Simulation summary

1. glassy Al₂SiO₅, reaction Al-O + H2O → Al-OH + H-O of one molecule with one Al-O bond, single reaction site picked for a low TS: breaking bond 1.92 Å, first shell of attacked Al 5 O, first shell of leaving O 3 Al, angles to the bond at leaving atom 124° and 127°: r²SCAN on r²SCAN+rVV10 geometries (remark: not checked against measurements; a learned potential made the glass; the search is unsure in glasses with a metal) E(pre-reaction complex) − E(empty glass) − E(free molecule) -1.52 eV
2. EtOH adsorbed on θ-TaN(0001), with a full layer of NH in the places of the next N, molecular adsorption, coverage 1.12 nm⁻²: vdW-DF2 (remark: not checked against measurements; an idealized termination) ΔE_ads (negative means binding) -0.36 eV
3. free-standing Hf₀.₅Zr₀.₅O₂ slab (parent phase: polar orthorhombic Pca21, orientation: (001), cation layers: 2), polar along c, Hf and Zr ordered in alternate layers, after adsorption of 2 H₂O on each face of the 26 Å² cell: PBEsol on r²SCAN+rVV10 geometries (remark: not checked against measurements; it may have no barrier to the lower form; sensitive to the arrangement of H; only metastable) E_vac(P+ face) − E_vac(P− face) -0.26 eV
4. methylated amorphous SiO2 (a model of SiOCH), with 2.8 Si-CH3 and 1.4 OH per nm², reaction O-H* + HfCl4 → O-HfCl3* + HCl at a full inhibitor layer of (dimethylamino)trimethylsilane (bound by SiMe3(NMe2) + H* → SiC3H9* + C2H7N; 0.7 per nm²), 1.45 nm² cell: ωB97M-V//r²SCAN+rVV10 (remark: not checked against measurements; one patch of a glass that a learned potential made; the slab may have a lower form) ΔE‡ relative to the separated reactants 0.24 eV, surface reaction barrier starting from the adsorbed state 0.74 eV, ΔE‡ shift of the TS level by the inhibitor (inhibited − uninhibited, best site on each) 0.46 eV, energy of the adsorbed products relative to the separated reactants -0.15 eV, reaction energy between isolated reactants and isolated products 0.20 eV
5. Si(100)-(2×1) with one OH and one H coadsorbed on each dimer in a non-alternating arrangement along the row, Al atom (bonded to 3 C, and to O of the surface) of intact adsorbed AlMe3, at a coverage of 0.85/nm²: HSE06 ΔSCF on r²SCAN+rVV10 geometries (remark: its lab check passed, but had no case like this; its calibration, in a metal, may not carry over; at best metastable, as a reacted form is lower) Al 2p3/2 binding energy (referenced to the vacuum level of the adsorbate-free surface, calibrated to one measured line) 76.72 eV
6. the second transition state in the aqueous cleavage of the Ga-O bond of Ga(OH)2(H2O)-OGa(OH)2(H2O) (a cluster model of Ga2O3) by HBr, 3 further explicit waters, etchant at 1 mol/L, its parts already together, a path on which the metal first binds the new group; at this point: Ga-O breaks: B3LYP-D4/C-PCM distance between the central Ga and the leaving O 2.693 Å, imaginary-mode frequency νi (magnitude) 83 cm⁻¹
7. a-InGaZnO₄ at a low density of 5.24 g/cm³, O atom (neighbours Ga at 1.84 Å (which has 4 O), Ga at 1.84 Å (4 O), Zn at 2.02 Å (4 O)), defect-free, melt-quenched sample 7: DFT (r2SCAN) (remark: not checked against measurements; a learned potential made the glass) initial-state O 1s core-level shift (CLS) from the mean O binding energy in the defect-free film 0.42 eV
8. NaTl-type LiCd in Fd-3m, No. 227, geometry optimized at the r²SCAN level: HSE06 + Boltzmann transport with a constant mean free path (remark: the same calculation in r2SCAN missed its lab check) ordinary low-field Hall coefficient RH at 295 K (negative for electrons) 0.664 ×10⁻¹⁰ m³/C
9. Σ3 asymmetric tilt grain boundary in face-centred cubic iridium that joins an (7 7 -11) plane to an (-5 -5 13) plane about the [1-10] tilt axis: DFT (r2SCAN) (remark: this method missed its lab check) grain-boundary energy γGB 1.283 J/m^2, excess volume per area, ΔV/A 0.30 Å
10. orthorhombic Cu₃Ge, axes labelled so that a is shorter than b: RPBE (remark: not checked against measurements) ρ₀λ product along a (constant mean free path approximation) 9.06 ×10⁻¹⁶ Ω m², ρ₀λ product along b (constant mean free path approximation) 9.72 ×10⁻¹⁶ Ω m², (ρ₀λ)_c, constant mean free path 12.1 ×10⁻¹⁶ Ω m², (ρ₀λ)_avg, average over transport directions, constant mean free path 10.1 ×10⁻¹⁶ Ω m²
11. antipolar o-phase of HfO₂ with space group P 2_1/b 2_1/c 2_1/a (Pbca), epitaxially strained to the (111) plane of the polar phase at +1% biaxial strain, in its own lowest-energy orientation: HSE06 on r²SCAN+rVV10 geometries (remark: not checked against measurements) energy difference from the polar Pca2_1 film, E − E_film(Pca2_1) -9.2 meV per formula unit
12. orthorhombic Sb2Se3 in Pnma, As on Sb's site, on the 4c site with 5 Se neighbours at a mean 2.84 Å: DD-RSH-CAM (remark: this charge state isn't settled) nearest-neighbour distance dNN of As (neighbour: Se), charge +2 2.38 Å, arsenic displacement from the lattice site in the +2 charge state 0.44 Å, nearest-neighbour distance dNN of As (neighbour: Se), charge 0 2.38 Å, arsenic displacement from the lattice site in the 0 charge state 0.26 Å, nearest-neighbour distance dNN of As (neighbour: Se), charge -2 2.39 Å, arsenic displacement from the lattice site in the -2 charge state 0.85 Å
13. exit-channel complex of the gas-phase Nb(CH₃)₃Cl₂ + SiH₃ → Nb(CH₃)₃Cl + SiH₃Cl abstraction, spin doublet: r²SCAN-D4//ωB97X-D3(BJ) (remark: not checked against measurements) enthalpy relative to the separated reactants at 298 K -35.0 kJ/mol
14. c-[CCCH(O)CHCHCH]* → CCHCHCHCH(C)O* on Ru(10-11): rev-vdW-DF2 (remark: this method missed its lab check) Ea from the adsorbed reactant 1.00 eV
15. Σ53 (6-41)[11-2] symmetric tilt grain boundary in bcc Mo: PBEsol + Landauer transport (remark: the same calculation in r2SCAN missed its lab check) Sharvin-corrected specific resistance 0.763 fΩ m², mean probability of electron backscattering at the interface 48.4 %, Landauer conductance per unit area 0.6349 ×10¹⁵ S/m²
16. gas-phase reaction Cu(hfac)(PH3) → Cu(hfac) + PH3, hfac: hexafluoroacetylacetonato: ωB97M-V//PBE0-D3(BJ) (remark: this method missed its lab check) ΔH_diss(298 K) of the bond 140.1 kJ/mol, reaction free energy at 298 K and 1 bar 104 kJ/mol, reaction free energy at 500 K and 1 bar 77 kJ/mol, reaction free energy at 700 K and 1 bar 50 kJ/mol
17. amorphous In-Ga-Zn oxide (In:Ga:Zn = 1:1:4), In atom (with a share of the trapped electrons; neighbours O at 2.12, 2.16, 2.29 and 2.36 Å; nearest metal Zn at 2.80 Å; 4.91 Å from the defect) at an O vacancy holding one H (charge -1; as H on metal; the missing O was bonded to 4 Zn; nearest metals Zn at 1.9 Å, Zn at 2.1 Å, Zn at 2.1 Å, Zn at 2.8 Å and Zn at 3.0 Å): r²SCAN ΔSCF (remark: not checked against measurements; a learned potential made the glass; it may ionize in a larger cell; metals trap two of the electrons, and in HSE06 such forms are almost never as stable as charge +1; without the cell's charged background, about 0.2 eV higher per unit of positive charge) In 3d XPS binding energy shift vs. the mean over In atoms in the defect-free film -0.67 eV
18. non-crystalline Ga₂O₃, Ga atom (bonded to 4 O; 3.66 Å from the defect) at interstitial H (charge -1; as a hydroxyl; nearest metals Ga at 2.4 Å, Ga at 2.7 Å, Ga at 3.6 Å, Ga at 3.7 Å and Ga at 3.7 Å): DFT (r2SCAN) (remark: such values missed their lab check; a learned potential made the glass; metals trap two of the electrons, and in HSE06 such forms are almost never as stable as charge +1) ⁷¹Ga NMR quadrupolar coupling parameter C_Q -23.0 MHz, electric-field-gradient (EFG) asymmetry η 0.55
19. gas-phase dissociative electron attachment e⁻ + CoCp(C2H4) → Co(C2H4) + Cp⁻: PBE0-D3(BJ)//ωB97X-D3(BJ) (remark: not checked against measurements; a ground state's spin is unsure) thermochemical onset at 0 K 2.21 eV
20. monoclinic HfO₂ (P21/c) missing 6.25% of its O atoms, with the resulting vacancies uncompensated, supercell of Hf₃₂O₆₀, σij = 0 for all components: HSE06 on r²SCAN+rVV10 geometries (remark: not checked against measurements) energy relative to the polar orthorhombic Pca2_1 phase -54.1 meV per formula unit
21. gaseous LuMe2⁺, singlet, cation of: dimethyllutetium: ωB97X-D3(BJ) Lu–C distance (center to ligand) 2.201 Å, angle subtended at Lu by two C atoms 102 degrees
22. bilayer model 2 of a-SiO₂ on top of a-InGaZnO₄, added F atom (bonded to 1 Ga at 1.92 Å and 1 In at 2.24 Å with an angle of 125°; 1.6 Å into the amorphous InGaZnO4 from the interface) at an O vacancy with added 2 F (charge 0; 2.9 Å into the amorphous InGaZnO4 from the interface) in a stack: r²SCAN ΔSCF on HSE06 geometries (remark: atoms' shifts narrowly missed their lab check; one small model of the interface; includes a wider rearrangement of the stack) F 1s BE vs. amorphous InGaZnO₄ VBM (calibrated to one measured line) 683.57 eV
23. gaseous Mn(MeCp), name: (methylcyclopentadienyl)manganese: B2GP-PLYP-D3(BJ)//ωB97X-D3(BJ) (remark: this method's mean absolute error is over its lab check's limit) adiabatic ionization energy 6.64 eV
24. rhenium solute at the Σ3[1-10](112) symmetrical tilt grain boundary in body-centered cubic tungsten, W-site substitution at the site of greatest compression, GB area per solute 0.74 nm²: DFT (r2SCAN) (remark: this method missed its lab check) energy of the segregated solute minus that of the solute on a substitutional site in bulk W -0.13 eV
25. wurtzite AlN, P_Al, charge -1, spin 1/2, about Cs symmetry, nucleus: Al with 4 N at 1.88 to 1.90 Å, 5.03 Å from the atom with the most spin, mean of 2 alike: DD-PBE0 on HSE06 geometries (remark: this charge is never the stable one) ²⁷Al nuclear quadrupole coupling constant (NQCC) 1.60 MHz, spin-up minus spin-down electron count in the atom's Voronoi cell 0.003 electrons
26. anatase TiO₂, Hᵢ: hybrid DFT (HSE06) nearest-neighbour distance dNN of H (neighbour: O), charge +1 0.97 Å
27. cubic Cu in Fm-3m, No. 225, pair of substitutional Ru and F atoms on the Cu sublattice, 108-site supercell, 4.05 Å apart, on lattice sites 3.57 Å apart, sharing no host neighbours: DFT (r2SCAN) nearest F–Cu separation 2.21 Å, offset Δr(F) from the lattice site 0.49 Å
28. TiI₂ on the silicon-terminated (021) surface of C49-phase TiSi₂ (lattice parameters a < c < b): optB88-vdW//rev-vdW-DF2 (remark: the same calculation in rev-vdW-DF2 missed its lab check) formation energy (reference species: Ti(s), HI(g), H₂(g)) -4.21 eV
29. bare GaAs(110) surface, surface Ga atom (bonded to 3 As, and to O of the adsorbate; 0.5 Å below the adsorbate-free surface's top heavy atom; one of 2 alike) beside the adsorbed product of the step MoO2Cl2 → MoO2Cl* + Cl*, at a coverage of 0.74/nm²: r²SCAN on r²SCAN+rVV10 geometries (remark: the product may have lower forms) Bader effective charge of gallium in the ground state 0.82 e, Q_Bader of Ga (final state, incl. core-hole charge) 0.79 e
30. amorphous Si3N4 with 4.3 NH2 and 4.3 NH per nm², Si atom (bonded to 3 Cl and Si) of intact adsorbed Si2Cl6, coverage 0.86 per nm²: r²SCAN+rVV10 (remark: one small patch, and a learned potential made the glass; the surface is metastable, as it has a lower form) distance from Si to its nearest bonded Cl neighbour 2.04 Å, longest Si–Cl bond 2.07 Å, d(Si–Si) 2.36 Å, height z (z = 0 at the top heavy atom of the adsorbate-free surface) 1.7 Å
31. the reaction NH3* + I* → NH2* + HI* on Co/Si-terminated CoSi(100): rev-vdW-DF2 N–H distance in the transition state, breaking bond 1.78 Å, H-I bond length in the transition state (forming bond) 1.72 Å, abs(ν_imag) at the TS, rigid slab 405 cm⁻¹, q_ads(TS), net Bader charge -0.55 e, ZPE correction to the forward barrier -0.19 eV
32. amorphous In-Ga-Zn-O (In:Ga:Zn = 2:2:1), O atom (bonded to 1 In and 2 Ga; 3.14 Å from the defect) at interstitial H (charge -1; as H on metal; nearest metals In at 1.7 Å, In at 3.1 Å, In at 3.2 Å, Ga at 3.4 Å and Ga at 3.5 Å): DFT (r2SCAN) (remark: such values missed their lab check; a learned potential made the glass; usually not the lowest form at this charge; includes a lasting rearrangement of the glass) ¹⁷O quadrupole coupling C_Q (eQV_zz/h) 5.70 MHz, electric-field-gradient (EFG) asymmetry η 0.24